Computed values

Si<sub>2</sub>CO<sub>2</sub> in P2<sub>1</sub> by r2SCAN+rVV10 → atomic volume 12 A^3/atom
Ca<sub>2</sub>Mg<sub>4</sub>NiSe<sub>7</sub> in R-3m by r2SCAN → modulus of rigidity 42 GPa, Young's modulus E 104 GPa
CuPI<sub>5</sub> in P1 by r2SCAN+rVV10 → ΔE<sub>f</sub> -0.1 eV per atom
CeMnFeB<sub>6</sub> in Imm2, (112) surface plane by r2SCAN → surface energy 2.6 J/m²